Calculated properties

When C$_{3}$GeSn$_{4}$ (Cm, #8) is calculated with r²SCAN, the mean interatomic distance between germanium and its 4 nearest neighbouring atoms is 2.313 Å and the mean interatomic distance between carbon and its 4 nearest neighbouring atoms is 2.108 Å.

When a (100)-oriented Br$_{4}$Cs$_{2}$Pb surface (C2/m, #12) (6.2 Å film) is calculated with r²SCAN, the E$_{surf}$ is 0.17 J m-2.

When As$_{3}$In$_{8}$PSb$_{4}$ (Pmm2, #25) is calculated with r²SCAN, the a-axis length is 4.467 Å, the b-axis lattice constant is 4.468 Å and the c-axis lattice parameter is 25.16 Å.

We ran PET-OMat-S (machine-learned potential) on Fe$_{4}$NiPt (Pmmm, #47) (remark: doubtful: it relaxed to a cell whose proportions differ from the given one's by over 8%) and found that its isotropic shear modulus μ (Hill approximation) is 40.44 GPa, its Young's modulus E in the Hill approximation is 112.1 GPa, its polycrystalline Poisson's ratio ν (Hill average) is 0.386, its aggregate compressional wave velocity V$_{P}$ is 4.534 km/s, its aggregate shear-wave velocity V$_{S}$ is 1.954 km/s and its θ$_{D}$ from elastic constants is 283.4 K.

We ran r²SCAN on Mo substituting for W in Sr2CoWO6 (P21/c) (1 in 4) and found that its a-axis length is 5.608 Å, its b-axis lattice constant is 5.576 Å, its c-axis lattice parameter is 9.690 Å, its doped-site bond distance d$_{avg}$, averaged over the 6 nearest neighbours is 1.922 Å and its atomic volume change ΔΩ/Ω$_{0}$ is -0.315 %.

We ran EAM (force field) on Ti3Ni (P4/mmm) and found that its mean atomic volume is 16.0 Å3/atom.

When Ca at the In position in InSiTe$_{3}$ (P$\bar{3}$1m, #162) (1 in 6) is calculated with LDA (remark: doubtful: it includes the strain energy of another functional's geometry), the ΔE$_{sub}$ is -1.94 eV.

When the neutral Si vacancy (site 1 of 10) in CSi$_{10}$Sn (Pm, #6) (48-atom cell, from the pure elements) is calculated with r²SCAN, the defect formation energy is 2.99 eV.

We ran PBEsol+DMFT on a (101)-oriented N$_{4}$VZr$_{4}$ surface (I4/m, #87) (7.6 Å film) and found that its maximum long-time d-shell magnetic moment in the paramagnetic phase is 0.801 μ_B, its highest instantaneous on-site magnetic moment of the d electrons is 1.986 μ_B and its quasiparticle mass enhancement factor m*/m$_{b}$ is 1.345.

When a (11$\bar{2}$0)-oriented CN$_{3}$Nb$_{3}$W surface (P3m1, #156) (7.3 Å film) is calculated with HSE12s, the calculated band gap is 0.00 eV.

We ran HSE03 on C$_{3}$SiTa$_{3}$Ti (Cm, #8) and found that its calculated band gap is 0.00 eV.

We ran r²SCAN on Ni at the Pt position in O$_{6}$PtRa$_{2}$Sc (Fm$\bar{3}$m, #225) (1 in 4) and found that its a-axis length is 8.224 Å, its doped-site bond distance d$_{avg}$, averaged over the 6 nearest neighbours is 1.963 Å and its atomic volume change ΔΩ/Ω$_{0}$ is -1.297 %.

When HfMgZn$_{2}$ (Fm$\bar{3}$m, #225) is calculated with r²SCAN, the density of electronic states g(E) within roughly 0.4 eV on either side of the Fermi level is 0.302 states/eV per atom.

When AlBiF$_{6}$ (R$\bar{3}$, #148) is calculated with HSE, the calculated maximum gap around the Fermi energy is 7.159 eV and the calculated gap between the highest occupied and lowest unoccupied levels is 7.159 eV.

We ran N12 on a (110)-oriented CoV surface (Pm$\bar{3}$m, #221) (6.1 Å film) (remark: doubtful: it includes the strain energy of another functional's geometry) and found that its E$_{surf}$ is 2.51 J m-2.

We ran vdW-DF-C09 on a (010)-oriented trisilver tetroxide surface (P2$_{1}$/c, #14) (9.2 Å film) and found that its E$_{surf}$ is 1.22 J m-2.

We ran GGA-PBEsol on a neutral Sn-on-Te antisite (next to 2 Hg, 1 Pb and 3 Sn) in HgPb$_{2}$Sn$_{3}$Te$_{6}$ (P$\bar{1}$, #2) (36-atom cell, from the pure elements) and found that its defect formation energy is 0.70 eV.

We ran GGA-PBEsol on O at the N position in BiInN$_{2}$Ti$_{4}$ (P$\bar{6}$m2, #187) (1 in 8) and found that its ΔE$_{sub}$ is -1.01 eV.

Measurements on undoped HgS (P3121) find a band gap of 2.0 eV (red form). We ran HSE06+D3(BJ) on Ga substituting for Hg in cinnabar (HgS) (P3221) (1 in 12) and found that its calculated maximum gap around the Fermi energy is 0.714 eV and its calculated gap between the highest occupied and lowest unoccupied levels is 0.000 eV.

When IrPt$_{2}$RhSc$_{2}$Zn$_{2}$ (P$\bar{4}$m2, #115) is calculated with OFR2, the density of electronic states g(E) within roughly 0.4 eV on either side of the Fermi level is 0.392 states/eV per atom.

When a neutral Zn-on-Pt antisite (4-fold site) in Ba$_{2}$PdPt$_{3}$Zn$_{4}$ (P$\bar{4}$m2, #115) (30-atom cell) is calculated with HSE, the density of electronic states g(E) within roughly 0.4 eV on either side of the Fermi level is 0.294 states/eV per atom.

We ran MS-PBEl on BCuIr (Fdd2, #43) (remark: doubtful: it includes the strain energy of another functional's geometry) and found that its enthalpy of formation is -0.13 eV per atom.

When In at the Mg position in MgTi$_{2}$Zr$_{3}$ (P4/mmm, #123) (1 in 4) is calculated with r²SCAN, the ΔE$_{sub}$ is -0.87 eV.

We ran r²SCAN on a neutral Nb vacancy (site 3 of 3) in Nb7Ru (I4/mmm) (32-atom cell) and found that its density of electronic states g(E) within roughly 0.4 eV on either side of the Fermi level is 0.928 states/eV per atom.

When CaSiSr (F$\bar{4}$3m, #216) is calculated with GGA-PBEsol, the average electron effective mass is 0.46 m₀.

We ran GGA-PBEsol on a (100)-oriented film of La$_{2}$PdRh$_{2}$ (about 9 Å thick (on the ordered crystal's own axes)) and found that its work function is 3.17 eV.

We ran PBEsol+DMFT on the neutral Ti vacancy in Cu$_{4}$MgTi (P4/mmm, #123) (24-atom cell) and found that its maximum long-time d-shell magnetic moment in the paramagnetic phase is 0.567 μ_B and its highest instantaneous on-site magnetic moment of the d electrons is 1.716 μ_B.

We ran GGA-PBEsol on IrNiPt$_{4}$Si$_{4}$ (Pm, #6) and found that its mean atomic volume is 14.1 Å3/atom.

We ran GGA-PBEsol on I at the Te position (site 2 of 2) in SnTe$_{2}$Y$_{3}$ (C2/c, #15) (1 in 12) and found that its ΔE$_{sub}$ is 0.90 eV.

When undoped ZnTiO3 (R-3) is measured, the band gap is 3.06 eV. When Ge at the Ti position in LN-type zinc metatitanate (1 in 8) is calculated with HSE, the calculated maximum gap around the Fermi energy is 4.375 eV and the calculated gap between the highest occupied and lowest unoccupied levels is 4.375 eV.

When Hg3ZnSe2Te2 (R3m) is calculated with r2SCAN+D3(BJ), the calculated gap between the highest occupied and lowest unoccupied levels is 0.000 eV.

We ran vdW-DF-C09 on a neutral native Zr interstitial in Se$_{10}$Sn$_{3}$Zr$_{2}$ (C2/m, #12) (30-atom cell) and found that its calculated gap between the highest occupied and lowest unoccupied levels is 0.000 eV.